First-principles data

r2SCAN meta-GGA gives trigonal Al₆Be₈Mg₃Ge₂N₁₆ (space group P3̄m1, #164) an elastic shear modulus of 135 GPa and an elastic modulus of 327 GPa.